First-principles data

Crystal	Space group	System	Theory	Remark	Result
Mn₃Co₉Si	P6₃/mmc, #194	-	PBE	-	largest spin moment on one atom 2.060 μB
Zn₂SeTe	P6̄m2, #187	-	MACE-MPA-0 (machine-learned potential)	without LO-TO splitting	highest zone-center phonon frequency 154 cm⁻¹
Ru₃Ni	P6̄m2, #187	(0001) in-plane biaxial strain of +2%	PBE	-	density of states within about 0.2 eV of the Fermi level 1.041 states/eV per atom; mean Fermi velocity 3.907 10⁵ m/s; energy relative to the unstrained cell 17.94 meV/atom; mean in-plane stress, positive in tension 10.38 GPa
germanium	P4₃2₁2, #96	uniaxial [110] strain of +0.75%	GFN1-xTB (tight binding)	-	calculated smallest direct gap 0.493 eV